Formula	Symmetry	Case	Theory	Heat-carrier mean free path (median) [nm]	Median group speed of heat-conducting phonon modes [km s⁻¹]	Median relaxation time of heat-carrying phonons [ps]
BaPdPtO6	P312	at 300 K	r2SCAN	18	2.2	8.9
Gd3InO6	Cmc21	at a temperature of 300 K	r2SCAN	50	2.5	16